When interstitial H atom in the vicinity of the a-Al2O3/a-SiO2 interface (within amorphous SiO2, 3.6 Å off interface 1, attached to 1 O in charge state q = +1, to 1 Si in charge state q = -1) is calculated with HISS (remark: one site in one model; its depth differs with its charge; the same calculation in HSE06 missed its lab check), the transition level above valence band of amorphous Al2O3 (+1/-1) is 4.56 eV.